Calculated properties

crystal & symmetry & system & theory & result & measured \\
\hline
CaTiPd6 & P4/mmm & - & r²SCAN & density ρ 9.47 g/cm³; formation energy with respect to competing phases 16 meV atom⁻¹; atomization energy per atom 4.52 eV atom⁻¹; D(E$_{F}$) 0.61 per eV per atom & - \\
cristobalite-type BPO4 & I-4 & - & r²SCAN & density ρ 2.79 g/cm³; formation energy with respect to competing phases -185 meV atom⁻¹; atomization energy per atom 5.97 eV atom⁻¹ & density 2.807 g/cm³ (tetragonal, X-ray density, hydrothermally grown) \\
LiAu$_{3}$Cd & No. 15 & - & r²SCAN & density ρ 13.73 g/cm³; formation energy with respect to competing phases 12 meV atom⁻¹; atomization energy per atom 2.91 eV atom⁻¹; D(E$_{F}$) 0.27 per eV per atom & - \\
Cu$_{5}$As$_{2}$ & No. 72 & - & r2SCAN+rVV10 & density ρ 8.37 g/cm³; formation energy with respect to competing phases 40 meV atom⁻¹; atomization energy per atom 3.79 eV atom⁻¹; D(E$_{F}$) 0.30 per eV per atom & Cu5As2 (koutekite, hexagonal, P63/mmc): density 8.48 g/cm³ (measured specific gravity) \\
Al$_{2}$GeS & No. 122 & - & r²SCAN & density ρ 3.02 g/cm³; formation energy with respect to competing phases 41 meV atom⁻¹; atomization energy per atom 4.01 eV atom⁻¹ & - \\
AuAsS & No. 11 & - & r2SCAN+rVV10 & density ρ 7.53 g/cm³; formation energy with respect to competing phases 90 meV atom⁻¹; atomization energy per atom 3.34 eV atom⁻¹ & - \\
Sr$_{4}$SbI$_{5}$ & No. 12 & - & r2SCAN+rVV10 & density ρ 4.24 g/cm³; formation energy with respect to competing phases 8 meV atom⁻¹; atomization energy per atom 3.59 eV atom⁻¹ & - \\
CaCdO$_{2}$ & No. 123 & - & r²SCAN & density ρ 5.74 g/cm³; formation energy with respect to competing phases 2 meV atom⁻¹; atomization energy per atom 4.46 eV atom⁻¹ & - \\
La$_{2}$ZnNiO$_{6}$ & No. 14 & spin polarisation off & r2SCAN+U & density ρ 7.18 g/cm³ & - \\
Fe$_{4}$Ir & No. 87 & - & r²SCAN & density ρ 11.10 g/cm³; formation energy with respect to competing phases 5 meV atom⁻¹; atomization energy per atom 5.28 eV atom⁻¹; D(E$_{F}$) 0.43 per eV per atom & - \\
CsPt$_{2}$Se$_{3}$ & No. 166 & - & r²SCAN & density ρ 7.28 g/cm³; formation energy with respect to competing phases -41 meV atom⁻¹; atomization energy per atom 4.06 eV atom⁻¹ & - \\
Sc$_{5}$Bi$_{4}$Te & No. 87 & - & r²SCAN & density ρ 7.36 g/cm³; formation energy with respect to competing phases 12 meV atom⁻¹; atomization energy per atom 4.09 eV atom⁻¹; D(E$_{F}$) 0.30 per eV per atom & - \\
ZrMo$_{2}$O$_{8}$ & No. 31 & - & r2SCAN+rVV10 & density ρ 3.47 g/cm³; formation energy with respect to competing phases 46 meV atom⁻¹; atomization energy per atom 6.23 eV atom⁻¹ & ZrMo2O8 (phase not stated): density 3.9 g/cm³ \\
ScNi2Al & Fm-3m & - & r2SCAN+rVV10 & density ρ 5.85 g/cm³; formation energy with respect to competing phases -5 meV atom⁻¹; atomization energy per atom 5.06 eV atom⁻¹; D(E$_{F}$) 0.54 per eV per atom & - \\
BaSi2O5 & Pnma & - & r²SCAN & density ρ 3.76 g/cm³; formation energy with respect to competing phases -8 meV atom⁻¹; atomization energy per atom 6.37 eV atom⁻¹ & density 3.73 g/cm³ (given as specific gravity) \\
ZrSnSe$_{4}$ & No. 164 & - & rev-vdW-DF2 & density ρ 5.64 g/cm³; formation energy with respect to competing phases 34 meV atom⁻¹ & - \\
Sc$_{6}$CoSb$_{2}$ & No. 189 & - & r²SCAN & density ρ 4.82 g/cm³; formation energy with respect to competing phases 11 meV atom⁻¹; atomization energy per atom 4.43 eV atom⁻¹; D(E$_{F}$) 0.60 per eV per atom & - \\
LaPtAg & No. 63 & - & r²SCAN & density ρ 10.44 g/cm³; formation energy with respect to competing phases 42 meV atom⁻¹; atomization energy per atom 4.97 eV atom⁻¹; D(E$_{F}$) 0.51 per eV per atom & - \\
YO & No. 166 & - & r²SCAN & density ρ 4.82 g/cm³; formation energy with respect to competing phases 88 meV atom⁻¹; atomization energy per atom 6.62 eV atom⁻¹; D(E$_{F}$) 0.18 per eV per atom & - \\
post-perovskite CaIrO$_{3}$ & - & - & r²SCAN & density ρ 8.24 g/cm³; formation energy with respect to competing phases -2 meV atom⁻¹; atomization energy per atom 5.45 eV atom⁻¹; D(E$_{F}$) 0.24 per eV per atom & - \\
AuSb & No. 194 & - & r2SCAN+rVV10 & density ρ 11.33 g/cm³; formation energy with respect to competing phases 69 meV atom⁻¹; atomization energy per atom 3.28 eV atom⁻¹; D(E$_{F}$) 0.41 per eV per atom & - \\
Li2CaGeO4 & I-42m & - & r2SCAN+rVV10 & density ρ 3.70 g/cm³; formation energy with respect to competing phases -23 meV atom⁻¹; atomization energy per atom 5.09 eV atom⁻¹ & - \\
2H-SiC & - & - & r²SCAN & density ρ 3.22 g/cm³; formation energy with respect to competing phases -290 meV atom⁻¹; atomization energy per atom 6.43 eV atom⁻¹ & density 3.2 g/cm³ (2H wurtzite, single crystal, X-ray density, X-ray diffraction); SiC (phase not stated): cohesive energy 6.394 eV per atom \\
Y4Mg3Zn & Im-3m & - & r²SCAN & density ρ 3.89 g/cm³; atomization energy per atom 3.04 eV atom⁻¹; D(E$_{F}$) 0.815 per eV per atom & - \\